Calculated properties

compound	system	method	remark	harmonic Gibbs free energy of adsorption at 10 Pa and 200 °C [eV]	harmonic Gibbs free energy of adsorption at 10 Pa and 300 °C [eV]	harmonic Gibbs free energy of adsorption at 10 Pa and 400 °C [eV]
CH<sub>3</sub>C(CH<sub>2</sub>)OH on the mixed aluminum/cobalt-terminated CoAl (110) surface	-	rev-vdW-DF2	this method missed its lab check on binding energies	-0.20	0.09	0.38
cyclo[C(CH<sub>2</sub>CH<sub>3</sub>)(SiH<sub>3</sub>)CHCHCHCH]/NiSi<sub>2</sub>(111) adsorption system (Si-terminated surface)	-	rev-vdW-DF2	this method missed its lab check on binding energies	0.57	0.86	1.15
cyclo[C(CCH)CHCHCHCHCH] adsorbed on Mo(110)	-	rev-vdW-DF2	this method missed its lab check on binding energies	-4.18	-3.87	-3.56
CH<sub>3</sub>CH(CH<sub>3</sub>)CHC(CH<sub>3</sub>)CH<sub>3</sub> adsorbate on Ru(10-15)	-	rev-vdW-DF2	this method missed its lab check on binding energies	-0.58	-0.27	0.02
TiCl<sub>4</sub> on the Si-terminated (111) surface of C54-phase TiSi<sub>2</sub>	-	rev-vdW-DF2	this method missed its lab check on binding energies	0.47	0.72	0.96
Al(CH3CH(CH2)CH3)I2 adsorbed on Al-terminated θ-CuAl2(001)	-	rev-vdW-DF2	this method missed its lab check on binding energies	-0.67	-0.39	-0.10
RhCl3* on the Si-terminated RhSi(011) surface (MnP structure type, axes b < a < c)	-	r²SCAN+rVV10//rev-vdW-DF2	the same calculation in rev-vdW-DF2 missed its lab check on binding energies; some starts fell apart, so it may be short-lived	-3.53	-3.24	-2.96
MoI3 adsorbed on Si-terminated tetragonal MoSi2(112)	-	RPBE//rev-vdW-DF2	the same calculation in rev-vdW-DF2 missed its lab check on binding energies	-2.47	-2.16	-1.87
CH<sub>3</sub>OH/PtSi(011), Si-terminated, axes b < a < c	-	optB88-vdW//rev-vdW-DF2	the same calculation in rev-vdW-DF2 missed its lab check on binding energies	0.40	0.64	0.87
AlHBr<sub>2</sub> on Al-terminated gamma-TiAl(110)	-	optB88-vdW//rev-vdW-DF2	the same calculation in rev-vdW-DF2 missed its lab check on binding energies	-0.73	-0.47	-0.20
CH<sub>3</sub>NH<sub>2</sub> on the mixed nitrogen/titanium-terminated TiN (100) surface	-	r²SCAN+rVV10//rev-vdW-DF2	the same calculation in rev-vdW-DF2 missed its lab check on binding energies	0.14	0.38	0.63
AlH<sub>2</sub>F adsorbate on W(110)	-	RPBE//rev-vdW-DF2	the same calculation in rev-vdW-DF2 missed its lab check on binding energies; some starts fell apart, so it may be short-lived	-1.63	-1.38	-1.14
Co(iPr-amd)2 adsorbed on Co(0001)	iPr-amd: N,N'-diisopropylacetamidinate	rev-vdW-DF2	this method missed its lab check on binding energies	-1.35	-0.99	-0.64
adsorbed MoF<sub>4</sub> on Si-terminated Mo<sub>5</sub>Si<sub>3</sub>(110)	-	r²SCAN+rVV10//rev-vdW-DF2	the same calculation in rev-vdW-DF2 missed its lab check on binding energies	-1.00	-0.70	-0.40
CH3NCH2 adsorbed on Hf/N-terminated HfN(100)	-	optB88-vdW//rev-vdW-DF2	the same calculation in rev-vdW-DF2 missed its lab check on binding energies; the program warned about an electronic state	-0.90	-0.64	-0.39
CH<sub>3</sub>NH<sub>2</sub> on the mixed aluminum/nickel-terminated NiAl (110) surface	-	r²SCAN+rVV10//rev-vdW-DF2	the same calculation in rev-vdW-DF2 missed its lab check on binding energies	0.06	0.30	0.54
Al(C2H5)3 adsorbed on Al/Ir-terminated IrAl(110)	-	rev-vdW-DF2	this method missed its lab check on binding energies; a bond is so stretched that an adsorbate may be little more than its pieces; some starts fell apart, so it may be short-lived	-0.59	-0.29	0.00
CH<sub>3</sub>CH<sub>2</sub>I adsorbate on Ni(111)	-	optB88-vdW//rev-vdW-DF2	the same calculation in rev-vdW-DF2 missed its lab check on binding energies	0.09	0.34	0.57
Sc(MeCp)3 adsorbed on Al/Sc-terminated Al3Sc(111)	-	r²SCAN+rVV10//rev-vdW-DF2	the same calculation in rev-vdW-DF2 missed its lab check on binding energies	-0.14	0.17	0.47
SiCl<sub>4</sub> surface species on an WSi<sub>2</sub>(112) slab (tetragonal, Si-terminated)	-	rev-vdW-DF2	this method missed its lab check on binding energies	0.76	0.99	1.22
O2 adsorbed on Ni-terminated δ-Ni2Si(100) (axes b < a < c)	-	rev-vdW-DF2	this method missed its lab check on binding energies; some starts fell apart, so it may be short-lived	-0.61	-0.37	-0.13
BHCl<sub>2</sub> adsorbate on Cu(111)	-	optB88-vdW//rev-vdW-DF2	the same calculation in rev-vdW-DF2 missed its lab check on binding energies	0.60	0.85	1.09
cyclic CH<sub>2</sub>CH<sub>2</sub>CH<sub>2</sub>CH<sub>2</sub>CH<sub>2</sub> adsorbed on the Rh(211) surface	-	rev-vdW-DF2	this method missed its lab check on binding energies	0.46	0.70	0.94
SiClI<sub>3</sub> on the mixed nickel/silicon-terminated NiSi (111) surface	-	rev-vdW-DF2	this method missed its lab check on binding energies	0.59	0.86	1.13